First-principles data

Crystal  System  Theory  Remark  Molecular adsorption energy (negative if bound) [eV]
bare (001) face of TiSi2 in the C54 structure (Strukturbericht notation)  tetrakis(dimethylamido)hafnium adsorbed on a full inhibitor layer of acetic acid (bound by AcOH → C2H3O2* + H*; 3.2 per nm²), less one molecule per cell,, supercell area of 1.57 nm²  r2SCAN+rVV10  not checked against measurements; the slab has a lower form  -1.69